Within LDA, NbRh4Al5 (P4/mmm) is found to have a near-Fermi-level density of states (DOS, window half-width ≈ 0.2 eV) of 0.312 states/eV per atom.

Within MGGAC, Os2ScGe2 (I4/mmm, #139) is found to have a near-Fermi-level density of states (DOS, window half-width ≈ 0.2 eV) of 0.689 states/eV per atom.

Within WC, AlGa2Ni6 (C2/m, #12) is found to have a near-Fermi-level density of states (DOS, window half-width ≈ 0.2 eV) of 0.793 states/eV per atom.

TaIr8 (I4/mmm) was studied in r²SCAN, where its near-Fermi-level density of states (DOS, window half-width ≈ 0.2 eV) equals 0.836 states/eV per atom.

Al3Pd2Y (P6/mmm, #191) (in the unit cell of UPd2Al3) was studied in HSE06, where its near-Fermi-level density of states (DOS, window half-width ≈ 0.2 eV) equals 0.369 states/eV per atom.

hcp Cu (P63/mmc) was studied in PBEsol, where its near-Fermi-level density of states (DOS, window half-width ≈ 0.2 eV) equals 0.321 states/eV per atom and its average Fermi velocity equals 9.990 10⁵ m/s.

Within PBEsol, CaPdPO6 (P312) (on the lattice of BaPdPO6) (remark: doubtful: the average over energy may be far from the value at the Fermi level itself, and can even change the other way) is found to have a near-Fermi-level density of states (DOS, window half-width ≈ 0.2 eV) of 0.629 states/eV per atom.

Within rev-vdW-DF2, CrPTe3 (C2/m) is found to have a near-Fermi-level density of states (DOS, window half-width ≈ 0.2 eV) of 0.364 states/eV per atom, a spin polarization ratio near the Fermi energy of -3.19 % and a maximum local spin moment of 2.810 μB.